Simulation summary

| Crystal | Space group | System | Functional | Remark | Result |
|---|---|---|---|---|---|
| orthorhombic SrPdPt$_{2}$O$_{6}$ | Cmmm, No. 65 | neutral O-site vacancy (4-fold site), 30-atom cell | r²SCAN | - | maximum host-atom displacement 0.145 Å |
| trigonal V$_{2}$CS$_{2}$ | P-3m1, No. 164 | 2D slab, 3 layers | LDA | - | work function 5.75 eV |
| (110) Nb₂WCrC₂ surface | P4mm | 11.1 Å thick | LDA | doubtful: it includes the strain energy of another functional's geometry | γ$_{surf}$ 2.59 J/m² |
| orthorhombic TiW$_{2}$NbO$_{8}$(010) | Cmm2, No. 35 | 6.9 Å film | LDA | - | work function 5.20 eV |
| trigonal Sr$_{2}$CaAg$_{3}$(10-10) | P-3m1, No. 164 | 9.3 Å film | SOGGA | doubtful: it includes the strain energy of another functional's geometry | γ$_{surf}$ 0.69 J/m² |
| hexagonal Y$_{4}$SnC$_{2}$Bi(11-20) | P-6m2, No. 187 | 9.0 Å film | HSE06 | doubtful: it includes the strain energy of another functional's geometry | γ$_{surf}$ 1.20 J/m² |
| monoclinic Zr$_{2}$NiCu(001) | P2$_{1}$/m, No. 11 | 11.9 Å film | r2SCAN+rVV10+SOC | - | work function 3.09 eV |
| orthorhombic AuAg$_{4}$In(100) | Cmmm, No. 65 | 8.2 Å film | r2SCAN+D3(BJ)+SOC | - | work function 4.38 eV |
| tetragonal Ta$_{2}$NbAl$_{9}$ | I4/mmm, No. 139 | neutral Nb-site vacancy, 48-atom cell, from the pure elements | r²SCAN | - | ΔE$_{f}$ 2.89 eV |
| orthorhombic Ti$_{4}$Hf$_{2}$Ir$_{4}$Co$_{2}$AlGa$_{3}$ | Fmm2, No. 42 | - | r²SCAN | - | mean atomic volume 14.9 Å3/atom |
| PdAg5Sn2 | P3m1 | - | r²SCAN | - | DOS near E$_{F}$ (about ±0.4 eV) 0.320 states/eV per atom |
| orthorhombic FeCo$_{4}$Pd$_{3}$Pt$_{2}$ | Pmmm, No. 47 | - | PET-OMat-S (machine-learned potential) | - | formation energy per atom -0.03 eV/atom |
| orthorhombic MgZnAl$_{4}$O$_{8}$ | Amm2, No. 38 | - | DD-PBE0 | - | calculated E$_{g}$ 7.08 eV |
| rhombohedral Ta$_{2}$BSe$_{2}$ | R-3m, No. 166 | - | rev-vdW-DF2 | doubtful: it includes the strain energy of another functional's geometry | formation energy per atom -0.84 eV/atom |
| monoclinic In$_{3}$Al$_{2}$NP$_{4}$ | Cm, No. 8 | neutral interstitial In, 30-atom cell | HSE06 | - | calculated max. energy gap near E$_{F}$ 0.418 eV; calculated electronic gap between occupied and empty levels 0.418 eV; total spin moment m$_{s}$ of the cell 1 μ_B |
| monoclinic LaNi$_{8}$P$_{2}$ | C2/m, No. 12 | neutral Ni-site vacancy (next to 9 Ni and 1 P), 33-atom cell | r²SCAN | - | DOS near E$_{F}$ (about ±0.4 eV) 0.720 states/eV per atom |
| trigonal Ga$_{5}$AlAsSb$_{5}$ | P3m1, No. 156 | neutral Sb-site vacancy (site 4 of 5), 36-atom cell, from the pure elements | r²SCAN | doubtful | ΔE$_{f}$ 3.66 eV |
| monoclinic RbGaP | C2/m, No. 12 | substitutional Si on the P site, 1 in 12 | HSE06 | - | calculated max. energy gap near E$_{F}$ 0.651 eV; calculated electronic gap between occupied and empty levels 0.000 eV |
| orthorhombic Sn$_{4}$Cd$_{2}$Te$_{3}$S$_{3}$ | Amm2, No. 38 | - | PET-OMat-S (machine-learned potential) | - | formation energy per atom -0.31 eV/atom |
| LiNbIrAl | F-43m | neutral Li-on-Ir antisite, 32-atom cell, from the pure elements | PET-OMat-S (machine-learned potential) | - | ΔE$_{f}$ 4.51 eV |
| Nb8Fe | Fmmm | (001) surface, 6.8 Å film | PBEsol+SOC | - | magnetic moment 0.16 μB per atom |
| monoclinic KNbO$_{3}$ | Pm, No. 6 | substitutional As on the Nb site, 1 in 6 | GW (G₀W₀@r2SCAN) | - | calculated max. energy gap near E$_{F}$ 3.298 eV; calculated electronic gap between occupied and empty levels 3.298 eV |
| mitrofanovite Pt$_{3}$Te$_{4}$ | - | substitutional Rh on the Pt site (next to 3 Pt and 3 Te), 16.7% Rh | WC | - | DOS near E$_{F}$ (about ±0.4 eV) 0.401 states/eV per atom |
| BaAu3Bi3 | P63/m | - | HSE06 | - | calculated E$_{g}$ 0.00 eV |